Computed values

In2AsP (P-4m2), (001) surface | r2SCAN+rVV10 | specific surface energy: 0.97 J/m²
orthorhombic Hf₇Cu₁₀ (Cmce), (100) surface plane | r2SCAN | specific surface energy: 2.08 J/m²
tetragonal Zr₂Si (I4/mcm), (332) surface plane | r2SCAN | specific surface energy: 2.14 J/m²
tetragonal Sc₄AgIn₃ (P4/mmm), (214) surface plane | r2SCAN | specific surface energy: 1.20 J/m²
trigonal Ta₃Te₂ (P-3m1), (0001) surface plane | r2SCAN+D4 | specific surface energy: 0.16 J/m²
orthorhombic MgCoGa₂ (Cmcm), (112) surface plane, ISPIN = 1 | r2SCAN | specific surface energy: 1.16 J/m²
cubic BaVO₃, (210) surface plane | r2SCAN (remark: perhaps lowered by a distortion) | specific surface energy: 0.73 J/m²
monoclinic HfNb₅C₄ (C2/m), (11-2) surface plane | r2SCAN | specific surface energy: 2.14 J/m²
rhombohedral La₄Bi₃Te (R-3m), (01-18) surface plane | r2SCAN+rVV10 | specific surface energy: 0.63 J/m²
monoclinic Cs₂UF₇ (P2₁/c), (001) surface plane | r2SCAN+rVV10 | specific surface energy: 0.23 J/m²
rhombohedral KLi₆TaO₆ (R-3m), (10-11) surface plane | r2SCAN+rVV10 (remark: may be polar) | specific surface energy: 1.17 J/m²
CuAu8 (I4/mmm), (211) surface | r2SCAN | specific surface energy: 1.05 J/m²
triclinic La₇HoAg₈O₁₆ (P-1), (1-12) surface plane | r2SCAN | specific surface energy: 0.58 J/m²
Sb3TeSe6 (P21/m), (110) surface | r2SCAN+rVV10 (remark: perhaps lowered by a distortion) | specific surface energy: 0.23 J/m²
monoclinic BiNiO(AsO₄) (P2₁/c), (001) surface plane | r2SCAN+U | specific surface energy: 0.76 J/m²
monoclinic Ho₂WO₆ (P2/c), (013) surface plane | r2SCAN | specific surface energy: 1.00 J/m²
orthorhombic NbRhTe₅ (Cmcm), (010) surface plane | r2SCAN+rVV10 | specific surface energy: 0.21 J/m²
orthorhombic Ti₃AlO (Cmcm), (010) surface plane | r2SCAN | specific surface energy: 2.04 J/m²
PbTi2O6 (C2/m), (110) surface | r2SCAN+rVV10 | specific surface energy: 1.06 J/m²
trigonal MnCo₃Ge₂ (P-3m1), (11-20) surface plane | r2SCAN | specific surface energy: 1.61 J/m²
TiNi2Cu (Pmmn), (121) surface, no spin | r2SCAN | specific surface energy: 2.30 J/m²
monoclinic BiSnSe₂Br (C2/m), (001) surface plane | r2SCAN+rVV10 | specific surface energy: 0.22 J/m²
monoclinic RuAuSb₆ (C2/m), (010) surface plane | r2SCAN+rVV10 | specific surface energy: 0.78 J/m²
trigonal Li₂SrSiO₄ (P3₁21), (10-14) surface plane | r2SCAN | specific surface energy: 1.10 J/m²